Calculated properties

Y2AsSb (P3m1), at 6 GPa by r2SCAN meta-GGA → cell parameter a 4.105 Å, unit-cell parameter c 14.08 Å, ρ 6.052 g/cm^3, mean NN distance 2.923 Å, minimum distance from As to its nearest neighbors 2.848 Å, longest As–neighbour distance in the first coordination sphere 2.935 Å
ruthenium monoboride (RuB) (No. 187), +1.6% uniaxial deformation along [11-20], cell otherwise fixed by DFT (PBEsol) → mean density of states in a window of roughly ±0.2 eV centred on EF 0.287 states/eV per atom, average Fermi velocity 6.434 10⁵ m/s, strain energy 4.254 meV per atom, axial stress under uniaxial loading (tensile positive) 8.520 GPa
copper germanium telluride (Cu2GeTe3) (No. 8) by DFT (PBEsol) → average distance from the Te site to its 4 nearest neighbors 2.586 Å
NbRe2S4Se2 (P3m1) by r²SCAN+D3(BJ) → cell parameter a 3.333 Å, unit-cell parameter c 18.75 Å, ρ 6.918 g/cm^3, mean NN distance 2.453 Å
Co2SnSeS2 (No. 12) by r²SCAN+rVV10 → formation enthalpy -0.40 eV per atom
In5GaP4Sb2 (Pmm2) by BEEF-vdW → formation enthalpy -0.15 eV per atom
C22H18Cl2N2Pd (No. 2), under 4 GPa pressure by rVV10 (remark: without LO-TO splitting) → highest Γ-point phonon frequency 3159 1/cm
MnLi2Cl4 (No. 82) by PET-OMat-S (machine-learned potential) → Hill-averaged shear modulus GH 5.98 GPa, Hill-averaged Young's modulus 15.49 GPa, C11 17.38 GPa, C12 11.28 GPa, C13 9.95 GPa, C33 17.12 GPa
InSnO4 (No. 119) by optB88-vdW → formation enthalpy -1.31 eV per atom
In5Ag8Ni (No. 38), under 5 GPa pressure by DFT (PBEsol) → volume 17.2 Å^3/atom
MgHfTe2 (P63/mmc) by PET-OMat-S (machine-learned potential) → C44 41.88 GPa, VRH Poisson's ratio 0.283, polycrystalline longitudinal elastic wave velocity vl 3.819 km/s, isotropic aggregate VS 2.101 km/s, ΘD (elastic) 238.7 K
C8H10 (No. 61), biaxial ε∥ = -3%, (100) plane by rVV10 (remark: without LO-TO splitting) → highest Γ-point phonon frequency 3338 1/cm
cesium hexabromoplatinate (Cs2PtBr6) (No. 225), lattice parameters set to Cs2NpBr6 values by PBEsol+U → VRH Poisson's ratio 0.191, polycrystalline longitudinal elastic wave velocity vl 1.472 km/s, isotropic aggregate VS 0.910 km/s, ΘD (elastic) 89.74 K
SnNbTi2 (No. 131) by r²SCAN+rVV10 → mean density of states in a window of roughly ±0.4 eV centred on EF 1.110 states/eV per atom, spin polarization P close to the Fermi level 1.32 %, largest atomic spin magnetic moment 0.650 μ_B
iron antimonate (FeSbO4) (No. 109) by r2SCAN meta-GGA → largest atomic spin magnetic moment 4.015 μ_B
Al3NiTi2 (No. 166), lattice parameters set to Hf2NiAl3 values by DFT-LDA → net spin moment 0.00 μ_B/atom